Simulation summary

We ran rev-vdW-DF2 on a cluster of 2 Mo atoms on Si(111) with each top Si atom bonded to one CH3 (non-reacted adsorption configuration) (remark: the same calculation in r2SCAN+rVV10 missed its lab check; rests on an intact structure that is metastable against reacting with the surface) and found that its energy of the heaped or upright form less the flat-lying form is 0.08 eV.
We ran rev-vdW-DF2 on Ta_6 on single-layer WSe2 (non-reacted adsorption configuration) (remark: the same calculation in r2SCAN+rVV10 missed its lab check) and found that its energy of the heaped or upright form less the flat-lying form is -3.69 eV.
We ran HSE06+D3(BJ)//r2SCAN+rVV10 on a 6-atom Au cluster on monolayer MoS2 (unreacted with the surface) (remark: the same calculation in r2SCAN+rVV10 missed its lab check; the flat form isn't level) and found that its energy of the heaped or upright form less the flat-lying form is 0.22 eV.
When a 6-atom Ti cluster on Ir(111) (unreacted with the surface) is calculated with DFT-PBEsol (remark: the same calculation in r2SCAN+rVV10 missed its lab check; a larger cell may hold a lower, longer shape), the energy of the heaped or upright form less the flat-lying form is 2.27 eV.
When a 4-atom Ag cluster on Ag(111) (unreacted with the surface) is calculated with RPBE (remark: the same calculation in r2SCAN+rVV10 missed its lab check), the energy of the heaped or upright form less the flat-lying form is 0.20 eV.
We ran RPBE on adsorbed Pd cluster of size n = 4 on Cu(111) (non-reacted adsorption configuration) (remark: the same calculation in r2SCAN+rVV10 missed its lab check; a larger cell may hold a lower, longer shape) and found that its energy of the heaped or upright form less the flat-lying form is 1.10 eV.
When Mo3 adsorbed on CH3-terminated α-cristobalite SiO2(101) (4.9 Si-CH3/nm²) (non-reacted adsorption configuration) is calculated with rev-vdW-DF2 (remark: the same calculation in r2SCAN+rVV10 missed its lab check; rests on an intact structure that is metastable against reacting with the surface), the energy of the heaped or upright form less the flat-lying form is -0.20 eV.
When a cluster of 3 Cu atoms on the 2×1-reconstructed Ge(100) surface with one H adsorbed on each dimer atom (non-reacted adsorption configuration) is calculated with rev-vdW-DF2 (remark: the same calculation in r2SCAN+rVV10 missed its lab check; rests on an intact structure that is metastable against reacting with the surface; the flat form isn't level), the energy of the heaped or upright form less the flat-lying form is 0.00 eV.
We ran DFT-PBEsol on ruthenium cluster (n = 3) on a graphene support (non-reacted adsorption configuration) (remark: the same calculation in r2SCAN+rVV10 missed its lab check; the flat form isn't level) and found that its energy of the heaped or upright form less the flat-lying form is -0.29 eV.
We ran RPBE on Ni_4 supported on bare W2N(001) with the tetragonal β-Mo2N structure (non-reacted adsorption configuration) (remark: the same calculation in r2SCAN+rVV10 missed its lab check; rests on an intact structure that is metastable against reacting with the surface; the surface is metastable, as it has a lower form) and found that its energy of the heaped or upright form less the flat-lying form is 1.49 eV.
We ran r2SCAN+rVV10 on a 4-atom Ir cluster on bare α-Al2O3(0001) (unreacted with the surface) (remark: this method missed its lab check; the flat form isn't level) and found that its energy of the heaped or upright form less the flat-lying form is 0.21 eV.
We ran RPBE on Co_5 adsorbed on pristine β-Mo2N(001) (non-reacted adsorption configuration) (remark: the same calculation in r2SCAN+rVV10 missed its lab check; rests on an intact structure that is metastable against reacting with the surface) and found that its energy of the heaped or upright form less the flat-lying form is -0.21 eV.
When Ir_2/TiN(100) (clean surface) (non-reacted adsorption configuration) is calculated with r2SCAN+rVV10 (remark: this method missed its lab check), the energy of the heaped or upright form less the flat-lying form is 1.18 eV.
When Ag_3 on single-layer WS2 (non-reacted adsorption configuration) is calculated with r2SCAN+rVV10 (remark: this method missed its lab check), the energy of the heaped or upright form less the flat-lying form is -0.25 eV.
We ran DFT-PBEsol on a 2-atom Al cluster on θ-TaN(0001) terminated by one monolayer of NH in the next N positions (non-reacted adsorption configuration) (remark: the same calculation in r2SCAN+rVV10 missed its lab check; an idealized termination) and found that its energy of the heaped or upright form less the flat-lying form is 1.30 eV.
We ran DFT-PBEsol on Rh_5 on single-layer MoSe2 (non-reacted adsorption configuration) (remark: the same calculation in r2SCAN+rVV10 missed its lab check; the flat form isn't level) and found that its energy of the heaped or upright form less the flat-lying form is -0.73 eV.
We ran DFT-PBEsol on Mn_3/AlN(10-10) (clean surface) (non-reacted adsorption configuration) (remark: the same calculation in r2SCAN+rVV10 missed its lab check; the heaped form may be barely stable, or a saddle; the flat form isn't level) and found that its energy of the heaped or upright form less the flat-lying form is 0.48 eV.
We ran r2SCAN+rVV10 on a 4-atom rhodium cluster on oxygen-covered Ru(0001) (1/4 monolayer, hcp hollows, 2×2) (non-reacted adsorption configuration) (remark: this method missed its lab check; a larger cell may hold a lower, longer shape; rests on an intact structure that is metastable against reacting with the surface; the slab's magnetism may be an artefact) and found that its energy of the heaped or upright form less the flat-lying form is 0.89 eV.
When Ir_2/NiAl(110) (clean surface) (non-reacted adsorption configuration) is calculated with r2SCAN+rVV10 (remark: this method missed its lab check), the energy of the heaped or upright form less the flat-lying form is 2.67 eV.
We ran HSE06+D3(BJ)//r2SCAN+rVV10 on a 4-atom Rh cluster on the β-Si3N4(10-10) surface terminated by 4.5 NH2 and 4.5 NH per nm² (non-reacted adsorption configuration) (remark: the same calculation in r2SCAN+rVV10 missed its lab check; may include a change of the surface itself; an atom lies within the surface; a lower flat form between the capping groups may have been missed; the flat form isn't level) and found that its energy of the heaped or upright form less the flat-lying form is -0.73 eV.
We ran DFT-PBEsol on Mo4/Mo(110) (non-reacted adsorption configuration) (remark: the same calculation in r2SCAN+rVV10 missed its lab check) and found that its energy of the heaped or upright form less the flat-lying form is 2.23 eV.
We ran rev-vdW-DF2 on Ir_4 on clean rutile TiO2(110) (non-reacted adsorption configuration) (remark: the same calculation in r2SCAN+rVV10 missed its lab check; depends on the slab's thickness) and found that its energy of the heaped or upright form less the flat-lying form is 0.17 eV.
When adsorbed Ti cluster of size n = 5 on W(110) (non-reacted adsorption configuration) is calculated with r2SCAN+rVV10 (remark: this method missed its lab check), the energy of the heaped or upright form less the flat-lying form is 2.11 eV.
When Ru_5/MgO(100) (clean surface) (non-reacted adsorption configuration) is calculated with DFT-PBEsol (remark: the same calculation in r2SCAN+rVV10 missed its lab check; the flat form isn't level), the energy of the heaped or upright form less the flat-lying form is -1.75 eV.